Computed values

Tl3Sc2US6 in C2/m / r2SCAN / mean electron effective mass 1.20 electron masses
Rb3CrBr6 in R-3c / r2SCAN+U+rVV10 / mean electron effective mass 7.00 electron masses
KPtAtO6 in P312 / r2SCAN / mean electron effective mass 3.00 electron masses
trigonal NaScF$_4$ in P3$_1$, No. 144 / r2SCAN / mean electron effective mass 12.00 electron masses
B1 LiF / r2SCAN / mean electron effective mass 0.90 electron masses
triclinic C$_6$H$_9$BrN$_2$O$_6$P$_2$ in P-1, No. 2 / r2SCAN+rVV10 / mean electron effective mass 10.00 electron masses
orthorhombic CsYCoS$_3$ in Cmcm, No. 63 / r2SCAN+rVV10 / mean electron effective mass 3.30 electron masses
triclinic RbCrSn$_2$Cl$_8$ in P-1, No. 2 / r2SCAN+U+rVV10 / mean electron effective mass 10.00 electron masses
SrLaTiO4 in Aem2 / r2SCAN+U / mean electron effective mass 1.10 electron masses
Na2LiGaP2 in Cmce / r2SCAN / mean electron effective mass 0.85 electron masses
rhombohedral Ag$_2$MnPdCl$_6$ in R3, No. 146 / r2SCAN+U / mean electron effective mass 1.80 electron masses
TbFe3(BO3)4 in R32 / r2SCAN+U / mean electron effective mass 29.00 electron masses
triclinic Y$_5$Co$_2$O$_{12}$ in P1, No. 1 / r2SCAN+U / mean electron effective mass 39.00 electron masses
rhombohedral Rb$_2$Zn(SeO$_3$)$_2$ in R-3m, No. 166 / r2SCAN / mean electron effective mass 0.59 electron masses
hexagonal Ca$_3$Sn$_2$S$_7$ in P6$_3$, No. 173 / r2SCAN+rVV10 / mean electron effective mass 4.10 electron masses
monoclinic YAu$_2$O$_4$ in C2/c, No. 15 / r2SCAN / mean electron effective mass 3.30 electron masses
orthorhombic LiRaP in Pnma, No. 62 / r2SCAN+rVV10 / mean electron effective mass 0.50 electron masses
monoclinic C$_{10}$H$_{10}$N$_2$O$_6$ in P2$_1$/c, No. 14 / r2SCAN+rVV10 / mean electron effective mass 17.00 electron masses
MnC4H4O4·4H2O in P-1 / r2SCAN+U+rVV10 / mean electron effective mass 2.60 electron masses
B1 AlN / r2SCAN / mean electron effective mass 0.42 electron masses
monoclinic RhTeI in P2$_1$/m, No. 11 / r2SCAN+rVV10 / mean electron effective mass 0.38 electron masses
monoclinic Eu(SCN)$_2$ in C2/c, No. 15 / r2SCAN / mean electron effective mass 2.00 electron masses
tetragonal Mg$_{30}$ZnVO$_{32}$ in P4/mmm, No. 123 / r2SCAN+U / mean electron effective mass 0.38 electron masses
orthorhombic KGdZnSe$_3$ in Cmcm, No. 63 / r2SCAN+rVV10 / mean electron effective mass 4.60 electron masses
monoclinic Cs$_3$SnTe$_3$ in C2/c, No. 15 / r2SCAN+rVV10 / mean electron effective mass 0.80 electron masses
monoclinic SrPbSiS$_4$ in P2$_1$/m, No. 11 / r2SCAN+rVV10 / mean electron effective mass 0.90 electron masses
rhombohedral CaGe(SO$_4$)$_3$ in R3c, No. 161 / r2SCAN / mean electron effective mass 0.45 electron masses
zircon-type ErPO$_4$ / r2SCAN / mean electron effective mass 1.20 electron masses
Rb2ZnU3S8 in R3m / r2SCAN+rVV10 / mean electron effective mass 2.80 electron masses
orthorhombic K$_2$CdTe$_2$ in Ibam, No. 72 / r2SCAN+rVV10 / mean electron effective mass 0.69 electron masses
rhombohedral ordered Rb$_{0.25}$Na$_{0.75}$BeCl$_3$ in R32, No. 155 / r2SCAN+rVV10 / mean electron effective mass 0.46 electron masses
tetragonal RuBi$_4$I$_2$ in I4/m, No. 87 / r2SCAN+rVV10 / mean electron effective mass 0.72 electron masses